Formula & Symmetry & System & Functional & Remark & Result \\
\hline
(111) NbW surface & Fd-3m & thickness t = 14.8 Å & HSE06 & - & N(E) within ~0.2 eV of E_F 0.671 states/eV per atom \\
(11-20) ordered Mg0.25Zn0.75Rh surface & R-3m & thickness t = 8.5 Å & r²SCAN & doubtful & N(E) within ~0.2 eV of E_F 0.775 states/eV per atom \\
La5RuTe4 & I4/m & (001) surface, 6.4 Å film & r²SCAN & - & N(E) within ~0.2 eV of E_F 0.810 states/eV per atom \\
MoIr4Cu3Al4 & C2 & (100) surface, 12.2 Å film & r²SCAN & - & N(E) within ~0.2 eV of E_F 0.522 states/eV per atom \\
PtZnIn & - & (110) slab, ~11 Å thick, outermost In replaced by Al & HSE06 & - & N(E) within ~0.2 eV of E_F 0.386 states/eV per atom \\
(11-20) Ir3Co surface & P-6m2 & thickness t = 4.0 Å & PBEsol+SOC & doubtful & N(E) within ~0.2 eV of E_F 1.828 states/eV per atom; largest local magnetic moment (spin contribution) 1.773 μ_B; magnitude of the largest atomic orbital magnetic moment 0.061 μ_B \\
(101) Ti4Rh5Al surface & P4/mmm & thickness t = 11.5 Å & PBEsol & - & N(E) within ~0.2 eV of E_F 0.810 states/eV per atom \\
(110) Zn3Al surface & P4/mmm & thickness t = 11.8 Å & PBEsol & - & N(E) within ~0.2 eV of E_F 0.340 states/eV per atom \\